Computed values

* zinc-blende GaAs [F-43m], Mn on Ga's site, in the growth that favours it most: r2SCAN with HSE06 band edges E_f(q = 0, E_F = E_VBM) 1.03 eV, E_f(q = -1, E_F = E_VBM) 1.28 eV
* K6Si2O7 [P21/c], C-for-O substitution, Wyckoff 2a (0, 0, 0), at the chemical potential limit that most favors the defect: r2SCAN with HSE06 band edges E_f(q = +1, E_F = E_VBM) 1.44 eV
* AlVO4 [P-1], vanadium antisite on the Al site, most favourable growth environment for this defect, position 2i, (x, y, z) = (0.25, 0.8, 0.09): r2SCAN with HSE06 band edges E_f(q = +2, E_F = E_VBM) -4.01 eV, E_f(q = +1, E_F = E_VBM) -2.44 eV, E_f(q = 0, E_F = E_VBM) 0.12 eV, E_f(q = -1, E_F = E_VBM) 3.77 eV
* CsK2Ho(PO4)2 [P-3m1], Mg-for-Ho substitution, at the chemical potential limit most favorable to the defect: r2SCAN with HSE06 band edges (remark: further charges may be stable) E_f(q = 0, E_F = E_VBM) 0.88 eV
* ilmenite TiSnO3, Sn interstitial, at the chemical potential limit most favorable to the defect: r2SCAN+rVV10 with HSE06 band edges (remark: further charges may be stable) E_f(q = +2, E_F = E_VBM) -0.25 eV
* beta-NbON, Ti-for-Nb substitution, chemical potential limit: equilibrium with host decomposition phases: r2SCAN with HSE06 band edges E_f(q = 0, E_F = E_VBM) 2.81 eV, E_f(q = -1, E_F = E_VBM) 3.40 eV
* Sr2Hf3O8 [C2/m], N-for-O substitution, most favourable growth environment for this defect, position 4i, (x, y, z) = (0.1, 0, 0.41): r2SCAN with HSE06 band edges E_f(q = +2, E_F = E_VBM) -0.12 eV
* beta-K2CO3 [C2/c], K interstitial, at the chemical potential limit most favorable to the defect: r2SCAN with HSE06 band edges (remark: further charges may be stable) E_f(q = +1, E_F = E_VBM) -2.13 eV
* Ga2Al2As2O9 [Pbam], vacancy on the O sublattice, Wyckoff position 2c at (0, 0.5, 0), growth conditions giving the defect its lowest formation energy: r2SCAN with HSE06 band edges E_f(q = +1, E_F = E_VBM) 0.62 eV
* 2H-MoS2 [P63/mmc], Pb-for-Mo substitution, at the chemical potential limit most favorable to the defect: r2SCAN+rVV10 with HSE06 band edges E_f(q = -1, E_F = E_VBM) 5.60 eV, E_f(q = -2, E_F = E_VBM) 6.55 eV
* Ag2Ti4O9 [C2/m], Cl-for-O substitution, 4i site, fractional coordinates 0.48, 0, 0.14, in equilibrium with the competing phases the host would decompose into: r2SCAN with HSE06 band edges E_f(q = +1, E_F = E_VBM) 0.14 eV
* hexagonal antiperovskite Ba3SbN, Sb interstitial, at the chemical potential limit most favorable to the defect: r2SCAN+rVV10 with HSE06 band edges E_f(q = +3, E_F = E_VBM) 2.92 eV, E_f(q = +2, E_F = E_VBM) 2.83 eV
* GaNbO4 [C2/m], interstitial O, in the growth that favours it most: r2SCAN with HSE06 band edges E_f(q = +2, E_F = E_VBM) -0.09 eV
* Ca2V2O7 [C2/m], Ca on V's site, in the growth that favours it most: r2SCAN with HSE06 band edges E_f(q = +2, E_F = E_VBM) 1.18 eV, E_f(q = +1, E_F = E_VBM) 2.65 eV, E_f(q = 0, E_F = E_VBM) 5.86 eV, E_f(q = -2, E_F = E_VBM) 10.37 eV
* Pb2ZrTiO6 [R3m], As-for-O substitution, Wyckoff site 9b, x = 0.18, y = 0.82, z = 0.8, growth conditions minimizing the defect formation energy: r2SCAN with HSE06 band edges (remark: further charges may be stable) E_f(q = +2, E_F = E_VBM) 0.69 eV
* Sr2ZnSbP [P21/m], Mn-for-Zn substitution, at the chemical potential limit most favorable to the defect: r2SCAN+rVV10 with HSE06 band edges E_f(q = +1, E_F = E_VBM) 1.10 eV, E_f(q = 0, E_F = E_VBM) 0.74 eV
* Ag2O3 [Fdd2], Co-for-Ag substitution, chemical potential limit: equilibrium with host decomposition phases: r2SCAN with HSE06 band edges (remark: further charges may be stable) E_f(q = +2, E_F = E_VBM) 0.24 eV, E_f(q = +1, E_F = E_VBM) -0.04 eV
* NdCuS2 [P21/c], Mn on Cu's site, in the growth that favours it most: r2SCAN with HSE06 band edges E_f(q = +1, E_F = E_VBM) -0.30 eV, E_f(q = 0, E_F = E_VBM) 1.48 eV
* Rb2Li14Pb3O14 [Immm], Sb-for-Pb substitution, Wyckoff position 2c at (0.5, 0.5, 0), growth conditions giving the defect its lowest formation energy: r2SCAN with HSE06 band edges (remark: further charges may be stable) E_f(q = +1, E_F = E_VBM) -1.52 eV
* 6H-SiC [P63mc], B-for-C substitution, growth environment in which the defect forms most readily, lattice site 2b (1/3, 2/3, 0.04): r2SCAN with HSE06 band edges E_f(q = -1, E_F = E_VBM) 2.94 eV
* Ca4GeN4 [P21/c], interstitial Ge, in the growth that favours it most: r2SCAN with HSE06 band edges E_f(q = +2, E_F = E_VBM) 0.34 eV
* KAg5S3 [P-62c], Mn on Ag's site, site 6h at 0.31 0.0 0.25, in the growth that favours it most: r2SCAN with HSE06 band edges (remark: further charges may be stable) E_f(q = +1, E_F = E_VBM) 0.04 eV
* LuBi(BO3)2 [R-3], Pb-for-Bi substitution, at the chemical potential limit most favorable to the defect: r2SCAN with HSE06 band edges E_f(q = +1, E_F = E_VBM) -0.37 eV
* TiSn7O16 [Immm], Nb-for-Ti substitution, at the chemical potential limit most favorable to the defect: r2SCAN with HSE06 band edges (remark: further charges may be stable) E_f(q = +1, E_F = E_VBM) -2.90 eV, E_f(q = 0, E_F = E_VBM) -0.10 eV
* BaLa2O4 [Pnma], Y-for-Ba substitution, at the chemical potential limit most favorable to the defect: r2SCAN with HSE06 band edges (remark: further charges may be stable) E_f(q = +1, E_F = E_VBM) -2.18 eV, E_f(q = -1, E_F = E_VBM) 6.90 eV
* Y2MoO3(SeO3)3 [P-1], vanadium-for-Mo substitution, at the chemical potential limit most favorable to the defect: r2SCAN with HSE06 band edges E_f(q = +2, E_F = E_VBM) 0.64 eV, E_f(q = 0, E_F = E_VBM) 1.36 eV, E_f(q = -1, E_F = E_VBM) 2.63 eV
* NaY(PO4)F [C2/m], O antisite on the F site, at the chemical potential limit most favorable to the defect: r2SCAN with HSE06 band edges (remark: further charges may be stable) E_f(q = +1, E_F = E_VBM) 0.43 eV, E_f(q = 0, E_F = E_VBM) 1.86 eV, E_f(q = -1, E_F = E_VBM) 4.16 eV
* post-titanite CaGe2O5, Cl-for-O substitution, at (0.16, 0.06, 0), Wyckoff 4g, synthesis conditions most conducive to this defect: r2SCAN with HSE06 band edges (remark: further charges may be stable) E_f(q = +1, E_F = E_VBM) -0.49 eV
* B-type Sc2O3, Sc interstitial, at the chemical potential limit most favorable to the defect: r2SCAN with HSE06 band edges E_f(q = +1, E_F = E_VBM) -1.17 eV
* Bi4SiSe7 [P-3m1], vacancy on the Bi sublattice, Wyckoff position 2d (1/3, 2/3, 0.15), most favorable growth conditions for the defect: r2SCAN+rVV10 with HSE06 band edges (remark: further charges may be stable; By its imaginary polar vibration the perfect crystal would distort at 0 K, and these numbers are for the undistorted form) E_f(q = +1, E_F = E_VBM) 0.29 eV
* Ba3ZnNb2O9 [P-3m1], W-for-Nb substitution, at the chemical potential limit most favorable to the defect: r2SCAN with HSE06 band edges (remark: further charges may be stable) E_f(q = +1, E_F = E_VBM) -3.29 eV, E_f(q = 0, E_F = E_VBM) 0.38 eV
* Ba2AlNbO6 [Fm-3m], Al on Nb's site, in the growth that favours it most: r2SCAN with HSE06 band edges E_f(q = -1, E_F = E_VBM) 4.14 eV, E_f(q = -2, E_F = E_VBM) 5.42 eV